Computed values

* ordered Mg0.25Cd0.75S0.75Se0.25 [P3m1], -1.2% biaxial strain in the (0001) plane: DFT-PBEsol lowest optical phonon at the zone centre (negative if imaginary) 30.26 cm⁻¹
* Sn2TiTe6 [P-3m1]: HSE06+D3(BJ) formation energy -0.3 eV/atom
* NbVAu2 [P4/mmm]: optPBE-vdW density of states within about 0.2 eV of the Fermi level 1.214 states/eV per atom, mean Fermi velocity 3.319 10⁵ m/s, shear modulus (Hill average) 52.62 GPa, Young's modulus (Hill average) 143.1 GPa, elastic constant C11 202.8 GPa, elastic constant C12 131.1 GPa
* MgHfZnGa [Pmmm], +0.75% biaxial strain in the (010) plane: DFT-HSE06 density of states within about 0.2 eV of the Fermi level 0.261 states/eV per atom, mean Fermi velocity 7.508 10⁵ m/s, energy relative to the unstrained cell 1.099 meV/atom, mean in-plane stress, positive in tension 1.320 GPa
* W4V2CN [P-3m1]: PBEsol+DMFT largest lasting moment of a d shell in the paramagnet 0.393 μB, largest instantaneous moment of a d shell 1.926 μB, mass enhancement of the quasiparticles 1.282
* Rb2K2AuICl2 [P2/m]: MACE-MPA-0 (machine-learned potential) shear modulus (Hill average) 6.58 GPa, Young's modulus (Hill average) 17.02 GPa, highest zone-centre vibration of the computed cell 129.0 cm⁻¹, energy of mixing from Rb4AuICl2 and K4AuICl2 in the P2/m structure 7.912 meV/atom, Poisson's ratio (Hill average) 0.293, longitudinal speed of sound in a polycrystal 2.586 km/s
* TiCrMo [Imma]: MS-B86bl formation energy 0.0 eV/atom
* NbAl3 [P4/mmm]: DFT-PBEsol elastic Debye temperature 385.6 K